Computed values

[HSE06+D3(BJ)] Zr2PtS4Se2 (P3m1): calculated E_gap = 0.58 eV
[HSE06] orthorhombic Y₂B₃C (#44): E_f = -0.52 eV/atom